HSE gives Ti$_{\mathrm{La}}$ (8-fold site) in X1-La$_2$SiO$_5$ (1 in 8) an a-axis length of 8.981 Å, a cell parameter along the b axis of 7.682 Å, a c lattice constant of 6.959 Å and a change in average atomic volume of -2.541 %.
MS-PBEl gives Ti$_3$AlC in Cmcm, #63 a density of states N(E) averaged over approximately E$_F$ ± 0.4 eV of 0.634 states/eV per atom.
SevenNet-l3i5 (machine-learned potential) predicts that the (001) surface of Hf2Ni3Cu4 in C2/m (18.1 Å film) has a γ$_{surf}$ of 1.5 J/m^2.
LDA predicts that the (010) surface of TiCo$_6$Al$_5$ in Cmmm, #65 (6.0 Å film) has a vacuum work function of 5.0 eV.
r²SCAN predicts that Al substituting for Sn in L12 Ni3Sn in Pm-3m (1 in 8) has a density of states N(E) averaged over approximately E$_F$ ± 0.4 eV of 0.835 states/eV per atom.
r²SCAN gives the (010) surface of NbWPd$_2$Si$_2$ in P2$_1$/m, #11 (5.5 Å film) a γ$_{surf}$ of 2.3 J/m^2.
PET-OMAD-S+D3(BJ) (machine-learned potential) predicts that In3GaSe4 in Cm has a ΔE$_f$ of -0.4 eV per atom.
HISS gives a two-dimensional structure of Sn$_4$PtS$_3$Se$_7$ in Cm, #8 (1 layer) (remark: doubtful) an electron affinity (EA) of 4.9 eV.
HSE predicts that TiSe2O6 in P21/c has a median energy of optical transitions of 7.965 eV.
r2SCANh predicts that neutral V$_{\mathrm{S}}$ in Tl$_6$SBr$_4$ in P4/mnc, #128 (44-atom cell) has a computed energy separation between the highest filled and lowest empty states of 1.317 eV.
SevenNet-l3i5 (machine-learned potential) gives neutral Cu$_{\mathrm{Pt}}$ in Pt$_2$Cu$_3$Zn$_3$ in Pmmm, #47 (32-atom cell, from the pure elements) a ΔE$_f$ of 1.1 eV.
HSE predicts that Sn$_{\mathrm{P}}$ (next to 4 Al) in In$_2$Al$_5$P$_3$As$_4$ in R3m, #160 (1 in 9) (remark: doubtful: it includes the strain energy of another functional's geometry) has a substitution energy E$_{sub}$ of 2.8 eV.
r²SCAN gives Ti$_4$InGeN$_2$ in P-6m2, #187 an a-axis length of 3.048 Å, a c lattice constant of 13.45 Å, a density of 6.247 g/cm^3, a mean distance to the closest neighbouring atom of 2.277 Å and a smallest interatomic separation of 2.079 Å.
r2SCAN+D3(BJ)-ATM predicts that Te$_{\mathrm{Br}}$ in ZrSe$_2$Br$_2$ in C2/m, #12 (1 in 12) has a total magnetization of the cell of 1 μ_B and a max. atomic spin moment m$_s$ of 0.538 μ_B.
In the lab, bulk Al2S3 (α, P61) shows a band gap of 4.1 eV (300 K). LAK gives the (100) surface of Al2S3 in C2/m (22.3 Å film) a computed lowest direct bandgap of 2.436 eV.
PBE0 predicts that Cl$_{\mathrm{O}}$ (next to 1 Al and 3 Ga) in ScGaAl$_2$O$_6$ in P-3m1, #164 (16.7% Cl) has a computed energy separation between the highest filled and lowest empty states of 0.000 eV.